Computed values

| Crystal | Symmetry | System | Theory | Result |
|---|---|---|---|---|
| tetragonal CaCl4CsRb | I4mm, No. 107 | (001) biaxial strain, ε = +2.4% | r2SCAN | energy relative to the unstrained cell 5.316 meV/atom; mean in-plane stress, positive in tension 0.964 GPa |
| rhombohedral InS2Sc | R3m, No. 160 | (0001) biaxial strain, ε = -3.6% | r²SCAN+rVV10 | energy relative to the unstrained cell 22.65 meV/atom; mean in-plane stress, positive in tension -4.649 GPa |
| tetragonal Al4InSb5 | I-4m2, No. 119 | (001) biaxial strain, ε = -2.4% | PET-OMAD-S (machine-learned potential) | energy relative to the unstrained cell 7.966 meV/atom; mean in-plane stress, positive in tension -1.785 GPa |
| rhombohedral CCdN2 | R-3m, No. 166 | (11-20) biaxial strain, ε = +1.5% | PBEsol | energy relative to the unstrained cell 3.308 meV/atom; mean in-plane stress, positive in tension 2.785 GPa |
| tetragonal Br8CaSr3 | I4/mmm, No. 139 | uniaxial [001] strain of -1.5% | PBEsol | energy relative to the unstrained cell 1.403 meV/atom; uniaxial stress, positive in tension -0.957 GPa |
| RbLaSnBr6 | P312 | -1% biaxial strain in the (11-20) plane | PET-OMat-S (machine-learned potential) | energy relative to the unstrained cell 0.290 meV/atom; mean in-plane stress, positive in tension -0.105 GPa |
| tetragonal AgNi2S4V | P-42m, No. 111 | +2.4% uniaxial deformation along [110], cell otherwise fixed | MACE-MPA-0 (machine-learned potential) | energy relative to the unstrained cell 2.204 meV/atom; uniaxial stress, positive in tension 1.437 GPa |
| Al6P2AsSb3 | P3m1 | +3% biaxial strain in the (11-20) plane, other dimensions held | r2SCAN | energy relative to the unstrained cell 22.01 meV/atom; mean in-plane stress, positive in tension 4.380 GPa |
| monoclinic Ag2B2S2SeTe | C2, No. 5 | (001) biaxial strain, ε = +1.2% | r2SCAN | energy relative to the unstrained cell 1.712 meV/atom; mean in-plane stress, positive in tension 1.219 GPa |
| FeSi-type RuSi | P2_13, No. 198 | (001) biaxial strain, ε = +2.25% | PBEsol | energy relative to the unstrained cell 12.13 meV/atom; mean in-plane stress, positive in tension 6.636 GPa |
| SeZn | - | uniaxial [111] strain of -3% | PBEsol | energy relative to the unstrained cell 6.531 meV/atom; uniaxial stress, positive in tension -2.951 GPa |
| monoclinic AsTe2 | C2/m, No. 12 | shear strain of +4.5% between the [001] and [010] directions | vdW-DF3-opt1 | energy relative to the unstrained cell 1.734 meV/atom; shear stress 0.545 GPa |
| monoclinic Cd3LiO4Rb | Cm, No. 8 | uniaxial [010] strain of -0.5% | r2SCAN | energy relative to the unstrained cell 0.085 meV/atom; uniaxial stress, positive in tension -0.361 GPa |
| Ba2Ag2S2Se | C2/m | +3% biaxial strain in the (001) plane | r2SCAN | energy relative to the unstrained cell 13.86 meV/atom; mean in-plane stress, positive in tension 2.481 GPa |
| trigonal Te | P3_121, No. 152 | shear strain of +4.5% between the [0001] and [1-100] directions | optB88-vdW | energy relative to the unstrained cell 8.013 meV/atom; shear stress 1.685 GPa |
| monoclinic Rb2ScSe4Y | P2/m, No. 10 | uniaxial [001] strain of +1.2% | PBEsol | energy relative to the unstrained cell 0.789 meV/atom; uniaxial stress, positive in tension 0.744 GPa |